Simulation summary

compound	space group	theory	result
cubic Ba3Co4Ge4	#217	r2SCAN meta-GGA	net magnetic moment μ 0.17 μB per atom
VSe2	Fmm2	r2SCAN+rVV10	shortest V–Se distance 2.49 Å
trigonal Pd2SnTe3	#164	r2SCAN+rVV10	bulk resistivity times mean free path along the axis where the product is largest 18.2 ×10⁻¹⁶ Ω m²
tetragonal Hf2FeRu	#123	r2SCAN meta-GGA	AFM–PM transition temperature TN 335 K; TMF 416 K; θCW 47 K; width of the magnon spectrum 277 meV; max. magnon speed 69 km/s; slowest magnon speed 49 km/s